Calculated properties

| Formula | System | Method | Remark | Result |
|---|---|---|---|---|
| decomposition of surface-bound CH3CH(CH3)CH3 to surface-bound CH3C(CH3)CH3 and hydrogen adatom on Ru(10-15) | - | RPBE//rev-vdW-DF2 | not checked against measurements | reaction energy (each species adsorbed separately) 0.08 eV |
| Ir(CH2CHCH2)(CO)3* → Ir(CO)3* + CH2CHCH2* over the Si-terminated (011) facet of IrSi (b < a < c) | - | rev-vdW-DF2 | this method puts whole depositions too far uphill | reaction energy (each species adsorbed separately) -1.07 eV |
| SiOCH model surface of methylated a-SiO2 (2.8 Si-CH3/nm², 1.4 OH/nm²) | reaction O-H* + BuCCH → O-(BuCCH·H)* (BuCCH = 1-hexyne), slab cell with a surface area of 1.45 nm² | rev-vdW-DF2//r²SCAN+rVV10 | not checked against measurements; one patch of a glass that a learned potential made; the slab may have a lower form | reaction energy (from the separated reactants to the adsorbed products) -1.72 eV |
| Si0.5Ge0.5(100)(2×1) with two Cl per dimer (one on each atom) | etch step (*Ge)SiCl3 + *Ge-Cl → *Ge-*Ge + SiCl4(g), where the two that stay were already bonded before the step (SiCl4 leaving, with a neighbour's Cl; once the site has reacted with 2 HCl), Si site with initial Si-Cl bond lengths of 2.03, 2.03 and 2.04 Å and Si-Ge of 2.43 Å, cleavage of the 2.43 Å bond, 1.22 nm² surface cell | r²SCAN+rVV10 | not checked against measurements; includes the strain of a crowded layer; may include the relief of strain in an etched pit; one random arrangement of the alloy | reaction energy (to the adsorbed products, before desorption) 0.25 eV |
| the reaction CH3C(CH2)N* → CH3CN* + CH2* on Cu(111) | - | rev-vdW-DF2 | not checked against measurements | reaction energy (each species adsorbed separately) 1.09 eV |
| the reaction Al(N(CH3)2)Br* → AlBr* + N(CH3)2* on Al-terminated γ-TiAl(110) | - | optB88-vdW//rev-vdW-DF2 | this method puts whole depositions too far uphill | reaction energy (each species adsorbed separately) 0.44 eV |
| amorphous Al2O3 with 7.2 OH per nm² | reaction [CHO2]* + Mo(CO)6 → [CHO2]Mo(CO)5* + CO at a full inhibitor layer of HCOOH (bound by HCOOH + OH* → CHO2* + H2O; 4.5 per nm²), less one molecule per cell,, 1.11 nm² cell | r²SCAN+rVV10 | not checked against measurements; one patch of a glass that a learned potential made; the slab has a lower form | reaction energy (from the separated reactants to the adsorbed products) 0.12 eV; reaction energy (from the separated reactants to the separated products) 0.14 eV |
| phosphosilicate glass (PSG) with P:Si = 1:8 (Si32P4O74 model) | reaction Si-O + NH3 → Si-NH2 + H-O of one molecule with one Si-O bond, min. found across such bonds | PBE0-D3(BJ) on r²SCAN+rVV10 geometries | the same calculation in r2SCAN+rVV10 missed its lab check on reaction energies; the glass is a bond-switching model | reaction energy (from the free gas and the empty glass, negative if favourable) -0.28 eV |
| AlH(CH3)2* → AlH(CH3)* + CH3* on Al/Sc-terminated Al3Sc(111) | - | rev-vdW-DF2 | this method puts whole depositions too far uphill | reaction energy (each species adsorbed separately) -0.20 eV |
| Zn–acac bond cleavage (Zn(acac)* → Zn* + acac*) on the Rh(111) facet | acac: acetylacetonate | RPBE//rev-vdW-DF2 | this method puts whole depositions too far uphill | reaction energy (each species adsorbed separately) 0.26 eV |
| bare W(110) | reaction Hf(MeCp)2Me2 → C14H19Hf* + H* (by C-H scission; Hf(MeCp)2Me2 = dimethylbis(methylcyclopentadienyl)hafnium) at a full inhibitor layer of aniline (bound by aniline → C6H6N* + ½ H2; 2.0 per nm²), less one molecule per cell,, 1.48 nm² cell | rev-vdW-DF2//r²SCAN+rVV10 | not checked against measurements | reaction energy (from the separated reactants to the adsorbed products) -1.98 eV |
| reaction HI* → H* + I* on Al-terminated θ-CuAl2(001) precovered with 10.9 F per nm² | lateral cell area: 1.46 nm² | rev-vdW-DF2 | not checked against measurements; the surface itself rearranges; the layer rearranges into a lower form than its reference; the layer has a lower arrangement that the search missed; the search may have missed a lower arrangement of the layer; may include a further rebuilding of the surface | reaction energy (each species adsorbed separately) -2.05 eV |
| amorphous HfO2 with 6.7 OH per nm² | reaction O-H* + HfCp2Cl2 → O-Hf(C5H5)2Cl* + HCl (HfCp2Cl2 = dichlorobis(cyclopentadienyl)hafnium) at a full inhibitor layer of bis(dimethylamino)dimethylsilane (bound by SiMe2(NMe2)2 + H* → SiC4H12N* + C2H7N; 1.7 per nm²), less one molecule per cell,, 1.19 nm² cell | HSE06-D3(BJ)//r²SCAN+rVV10 | not checked against measurements; one patch of a glass that a learned potential made | reaction energy (from the separated reactants to the separated products) -0.25 eV |
| the reaction Ti(cyclo[CCHCHCHCHCH])(C6H6)* → Ti(C6H6)* + cyclo[CCHCHCHCHCH]* on Al-terminated Al3Ti(110) | - | r²SCAN+rVV10//rev-vdW-DF2 | this method puts whole depositions too far uphill | reaction energy (each species adsorbed separately) -0.42 eV |
| reaction NbH(Cp)* → NbH* + (Cp)* on Si-terminated NbSi2(10-12) | - | rev-vdW-DF2 | this method puts whole depositions too far uphill; the surface itself rearranges | reaction energy (each species adsorbed separately) 2.14 eV |
| surface dissociation step H2(ad) → 2 H(ad) on molybdenum(321) | - | rev-vdW-DF2 | not checked against measurements | reaction energy (each species adsorbed separately) -1.09 eV |
| Co native oxide surface model: wurtzite CoO(0001), 5.7 OH/nm², all bridging | reaction Hf(OiPr)4 → Hf(OiPr)3* + OiPr* (Hf(OiPr)4 = tetraisopropoxohafnium), slab cell with a surface area of 1.40 nm² | rev-vdW-DF2//r²SCAN+rVV10 | not checked against measurements; this method nearly closes the oxide's gap | reaction energy (from the separated reactants to the adsorbed products) -2.09 eV |
| the reaction TaBr5* + SiCl3* → TaBr4* + SiBrCl3* on Si-terminated TaSi2(10-12) | - | RPBE//rev-vdW-DF2 | this method puts whole depositions too far uphill | reaction energy (each species adsorbed separately) -0.12 eV |
| decomposition of surface-bound CH3OH to surface-bound CH3O and hydrogen adatom on Ir(111) | - | optB88-vdW//rev-vdW-DF2 | not checked against measurements | reaction energy (each species adsorbed separately) 0.17 eV |
| amorphous InGaZnO4 with 6.9 OH/nm² | reaction O-GaEt2* + H2O → O-GaEt(OH)* + C2H6 (co-reactant's ligand exchange; following O-H* + GaEt3 → O-GaEt2* + C2H6; the grafted Ga is bonded to two O of the surface), lateral cell area of 1.16 nm² | ωB97M-V//r²SCAN+rVV10 | not checked against measurements; one patch of a glass that a learned potential made | reaction energy (from the separated reactants to the separated products) -0.84 eV; reaction energy (from the separated reactants to the separated products, at the best site found) -1.12 eV; reaction energy (from the separated reactants to the adsorbed products, before desorption) -1.12 eV; desorption energy of the gaseous product 0.29 eV |
| bare monoclinic ZrO2(001) | etch step HBr(g) → Br (on 2 Zr) + H (on 1 O) (HBr splitting its H-Br bond, starting over Zr and O), 1.07 nm² cell | r²SCAN+rVV10 | not checked against measurements; the surface is metastable, as it has a lower form | reaction energy (from the separated reactants to the product) -2.32 eV |
| reaction Al(CH3CH(CH2)CH3)(EtCp)* → Al(EtCp)* + CH3CH(CH2)CH3* on Al/Co-terminated CoAl(110) | - | optB88-vdW//rev-vdW-DF2 | this method puts whole depositions too far uphill; the program warned about an electronic state | reaction energy (each species adsorbed separately) 0.16 eV |
| decomposition of the HCl adsorbate to Cl and H adatoms on mixed Al/Ir-terminated IrAl(110) | - | r²SCAN+rVV10//rev-vdW-DF2 | not checked against measurements | reaction energy (each species adsorbed separately) -1.56 eV |
| the reaction TiCl3* → TiCl2* + Cl* on Si-terminated C54-TiSi2(111) | - | rev-vdW-DF2 | this method puts whole depositions too far uphill | reaction energy (each species adsorbed separately) 0.05 eV |